Formula, Symmetry, Functional, SR exact-exchange weight from optimal tuning [%], Position variance ⟨r²⟩ − ⟨r⟩² of the tuning Wannier function [Å²]
La2CaTe4, I-42d, an optimally tuned hybrid (PBE-based), 29.9, 3.50
Ti2Cu3LiO6, C2/m, an optimally tuned hybrid (PBE-based), 23.9, 1.18
K2SnTe3, Cmce, an optimally tuned hybrid (PBE-based), 35.7, 3.35
YRhW3O12, R-3, an optimally tuned hybrid (PBE-based), 18.0, 4.73
zircon-type YAsO4, I41/amd, an optimally tuned hybrid (PBE-based), 30.1, 1.79
Bi2S3, R-3m, an optimally tuned hybrid (PBE-based), 17.9, 4.32
TaScLuLiO6, Pm, an optimally tuned hybrid (PBE-based), 27.2, 1.08
chalcopyrite LiGaTe2, I-42d, an optimally tuned hybrid (PBE-based), 35.0, 2.89
LiK2Sb3O9, Pnn2, an optimally tuned hybrid (PBE-based), 25.8, 0.88
CaLaThB3N6, P-1, an optimally tuned hybrid (PBE-based), 19.2, 2.18
CuYBaTe3, Cmcm, an optimally tuned hybrid (PBE-based), 35.7, 3.21
β-LiAsSe2, -, an optimally tuned hybrid (PBE-based), 33.6, 2.37
CuAgBaSiSe4, I-4, an optimally tuned hybrid (PBE-based), 33.3, 2.56
GaZn2AgS4, Pmn21, an optimally tuned hybrid (PBE-based), 29.8, 2.09
AgTlK4S4, I222, an optimally tuned hybrid (PBE-based), 29.6, 2.15
AgLuSrTe3, Cmcm, an optimally tuned hybrid (PBE-based), 35.6, 3.07
La2SrTe4, I-42d, an optimally tuned hybrid (PBE-based), 30.5, 3.55
RbBaNbO4, P212121, an optimally tuned hybrid (PBE-based), 25.2, 1.29